r2SCAN+rVV10 gives the etch step *AlF3 + HF(g) → *AlF3-F + H (on 1 O) (HF splitting its H-F bond) on fluorinated α-Al2O3(1-102), with 8.2 terminal F and 8.2 bridging F per nm² (1.22 nm² cell) (remark: the saddle covers only a later part of the step; the surface is metastable, as it has a lower form) a Al-F distance at the transition state (a bond that the reaction forms) of 1.74 Å, a F-H distance at the transition state (a bond that the reaction breaks) of 1.08 Å and a lower bound on the transition state's imaginary frequency of 651 cm-1.